* Mg2ZnS2Se [#36], Ga at the Zn position, 1 out of 8: HISS calculated widest gap near the Fermi level 3.000 eV, calculated gap between filled and empty levels 0.705 eV, net spin moment of the cell 1 μB, largest spin moment on one atom 0.281 μB
* Ti4InN2S [P-6m2], Tl substituting for In, 1 in 4: DFT (PBEsol) substitution energy 0.4 eV
* La2SeF2Cl2 [#166], nanosheet, 1 ML: rVV10 electron affinity 4.2 eV
* ScZrPtPd [#216], (110)-oriented surface, film thickness 4.6 Å: r2SCAN meta-GGA surface energy 1.3 J/m2
* CsLiTeCl6 [P312], (11-20) surface, 6.6 Å film: SevenNet-0 (machine-learned potential) surface energy 0.1 J/m2
* RaCd2P2 [#164], S at the P position, 1 out of 12: HSE06 hybrid DFT calculated widest gap near the Fermi level 1.074 eV, calculated gap between filled and empty levels 0.000 eV
* MgCoCuO3 [Pmn21]: DFT-LDA (remark: doubtful: it includes the strain energy of another functional's geometry) formation energy -1.5 eV/atom
* Mg2ZnSi [#38], (010)-oriented surface, film thickness 9.7 Å: HISS (remark: doubtful) density of states within about 0.2 eV of the Fermi level 0.272 states/eV per atom
* MgScIr2Ga2, (11-20) surface slab, ca. 9 Å thick, outermost gallium exchanged for aluminum: vdW-DF-cx calculated band gap 0.0 eV
* Ta6Nb [#148], neutral Nb vacancy, periodic cell with 35 atoms: MS1 density of states within about 0.4 eV of the Fermi level 1.291 states/eV per atom
* Ca2Pd6Ge3 [#189], (10-10)-oriented surface, film thickness 6.3 Å: r2SCAN meta-GGA calculated band gap 0.0 eV
* Ta6WC7 [#2], neutral interstitial H, 42-atom cell, chemical potentials of the pure elements: HSE06 hybrid DFT (remark: doubtful: it includes the strain energy of another functional's geometry) formation energy 1.9 eV